DFT results

Compound  Symmetry  Theory  Result
BaMn2N2  P21/m  r2SCAN  E_form -0.68 eV atom⁻¹
ThPaZr2Sb2  I4mm  r2SCAN  B_0 91 GPa